* uncovered (110) face of tungsten, surface W atom (bonded to 10 W, and to 3 C of the adsorbate; level with the adsorbate-free surface's top heavy atom) beside intact adsorbed PhSH, coverage 0.88 per nm²: PBEsol ΔSCF on r2SCAN+rVV10 geometries (remark: its lab check passed, but had no case like this; at best metastable, as a reacted form is lower) W 4f7/2 core-electron binding energy (CEBE) from EF on a scale anchored to one measured line 31.20 eV, W 4f7/2 chemical shift referenced to the substrate's own W 4f7/2 line -0.19 eV